Simulation summary

Within PBEsol, Cs4MgCdPb2 (space group C2/m) is found to have an E_form of -0.16 eV/atom. Within SOGGA11, Mg4Pt2PdZn (space group R-3m) is found to have an E_form of -0.66 eV/atom. Ce2GeCl2 (space group P-3m1) was studied in HSE06+D3(BJ) (remark: doubtful: it includes the strain energy of another functional's geometry), where its E_form equals -2.04 eV/atom. TaTiNb5Pd (space group Immm) was studied in r²SCAN, where its E_form equals -0.04 eV/atom. Ag2HgSiSTe3 (space group Cm) was studied in HSE06, where its E_form equals -0.25 eV/atom. In9SnBi2 (space group P4/mmm) was studied in r²SCAN (remark: doubtful: it includes the strain energy of another functional's geometry), where its E_form equals 0.06 eV/atom. Experiment gives Ca2SiO4 (β (larnite), P21/c) a formation enthalpy of -2255 kJ/mol, or -3.339 eV/atom (298.15 K). K2NiF4-type Ca2SiO4 was studied in PBEsol, where its E_form equals -3.06 eV/atom. Within PBEsol, AuCuPdSn (space group Ama2) is found to have an E_form of -0.23 eV/atom.